Computed values

Compound & Space group & System & Theory & Result \\
\hline
CuO4RuZn & Imma, no. 74 & - & r2SCAN+U & volume 10.9 Å³/atom \\
Br6CaRb4 & R-3c, no. 167 & - & r2SCAN+rVV10 & nearest neighbours (Ca–Br) 2.89 Å; nearest neighbours (Rb–Br) 3.37 Å \\
Au3S3Sb & P21/c, no. 14 & 121Sb nuclear gamma resonance (NGR) spectrum & r2SCAN+rVV10 & isomer shift against InSb (Sb) -5.50 mm/s; quadrupole coupling (Sb) 7.70 mm/s; field gradient Vzz (Sb) -17.6 ×10²¹ V/m²; field gradient's asymmetry (Sb) 0.09 \\
ordered Hf0.5Zr0.5Fe & Fm-3m, no. 225 & - & DFT (r2SCAN) & absorption of a small sphere in water (400 to 700 nm) 11 μm²/μm³; absorption of a small sphere in water (700 to 1350 nm) 4.4 μm²/μm³ \\